Pd4Al3Si (#146)
functional: r²SCAN
calculated band gap E_g: 0.00 eV

ScNi (Cmcm)
functional: r²SCAN
minimum plasma frequency over all directions: 3.21 eV
largest principal plasma frequency: 5.76 eV
v_F (rms): 4.40 10⁵ m/s
resistivity–MFP product: 10.1 10⁻¹⁶ Ω m²
resistivity–mean free path product along the most favorable axis: 7.3 10⁻¹⁶ Ω m²
resistivity–mean free path product along the least favorable axis: 22.4 10⁻¹⁶ Ω m²